First-principles data

GeSi3O8 [P-4], B-on-Si substitution (site 2 of 2), site fraction 1/6 | PBEsol (remark: doubtful: it includes the strain energy of another functional's geometry) | substitution energy 3.23 eV
Ba2AgAuBi2 [P-6m2], Mg-on-Au substitution, site fraction 1/4 | LDA (remark: doubtful) | substitution energy 0.58 eV
FeSi-type RuSi, Ge-on-Si substitution, site fraction 1/16 | PET-OMAD-S (machine-learned potential) | substitution energy 0.83 eV
V [Im-3m], Mo substituting for V, 1 in 32 | PBE | substitution energy -0.32 eV
Mg4Zn3O7 [C2/m], F substituting for O (site 4 of 4), 1 in 21 | r2SCAN (remark: doubtful: it includes the strain energy of another functional's geometry) | substitution energy 1.44 eV
GeSi2C2Sn [P3m1], Al-on-Ge substitution, site fraction 1/4 | PBEsol (remark: doubtful: it includes the strain energy of another functional's geometry) | substitution energy 0.32 eV
MnHg2S3 [I-4m2], Tl-on-Hg substitution, site fraction 1/8 | PBEsol | substitution energy 0.36 eV
Na2Nb4O11 [C2/m], Cu substituting for Na, 1 in 4 | PBE (remark: doubtful: it includes the strain energy of another functional's geometry) | substitution energy 3.34 eV
Ga3AsSb2 [I-4m2], Sn-on-As substitution, site fraction 1/5 | LDA (remark: doubtful: it includes the strain energy of another functional's geometry) | substitution energy 0.80 eV
Pt2Bi3Sb [R-3], Al-on-Sb substitution, site fraction 1/4 | PBEsol | substitution energy 0.61 eV
Bi3SbSe3Te3, As-on-Se substitution (next to 3 Bi) in a sheet, site fraction 1/6 | revPBE (remark: doubtful: it includes the strain energy of another functional's geometry) | substitution energy 1.42 eV
TiCoNiSi6 [P3m1], Ge-on-Si substitution (next to 3 Co, 6 Si and 1 Ti), site fraction 1/24 | r2SCAN | substitution energy 0.66 eV
thortveitite-type Y2Si2O7, Bi-on-Si substitution, site fraction 1/6 | PBE (remark: doubtful: it includes the strain energy of another functional's geometry) | substitution energy 7.38 eV
1T-TiS2, Sb-on-S substitution, +1.5% biaxial strain in the (0001) plane, 1/18 doping | PET-MAD-S 1.6 (machine-learned potential) (remark: doubtful: it includes the strain energy of another functional's geometry) | substitution energy 2.26 eV
CaCuP [P63/mmc], S substituting for P, 1 in 8 | LDA (remark: doubtful: it includes the strain energy of another functional's geometry) | substitution energy -0.28 eV
Ta2VC3 [C2/m], Ti-on-Ta substitution, site fraction 1/10 | PBEsol | substitution energy -0.80 eV
Pt4GeSi3 [Pm], Cu substituting for Si (site 3 of 3), 1 in 12 | r2SCAN (remark: doubtful: it includes the strain energy of another functional's geometry) | substitution energy 0.17 eV
HfSSe [P3m1], Sb-on-Hf substitution, site fraction 1/9 | PBE+D3(BJ) | substitution energy 4.25 eV
Te [P3121], substitutional I dopant, site fraction 1/27 | PBEsol (remark: doubtful: it includes the strain energy of another functional's geometry) | substitution energy 0.02 eV
AuCuSn2 [P3m1], Li substituting for Cu (site 3 of 3), 1 in 9 | r2SCAN (remark: doubtful: it includes the strain energy of another functional's geometry) | substitution energy -0.40 eV
Co2Al5 [P63/mmc], Si substituting for Al (next to 10 Al and 3 Co), 1 in 20 | PBEsol | substitution energy 0.27 eV
Al8Se7S [Pm], I-on-Se substitution (site 5 of 7), site fraction 1/14 | rev-vdW-DF2 | substitution energy 1.28 eV
GaAlP2 [R3m], Ge-on-Al substitution, site fraction 1/7 | r2SCAN | substitution energy 1.48 eV
ilmenite-type MgSnO3 [R-3], Sb-on-Mg substitution, site fraction 1/8 | r2SCAN | substitution energy 7.03 eV